ferroelectric orthorhombic HfO2, La_Hf-La_Hf associate, charge -1, spin 1/2, about C1 symmetry, nucleus: O with 3 Hf at 2.07 to 2.14 Å, 2.68 Å from the atom with the most spin; r2SCAN on HSE06 geometries (remark: this charge is never the stable one; the defect's images may have set the spin's place; the electron may be partly the host's own; in a test radical the isotropic part was over 25% off the all-electron value); isotropic ¹⁷O hyperfine coupling a -8.15 MHz; axial ¹⁷O hyperfine coupling b (A∥ = a + 2b) -8.04 MHz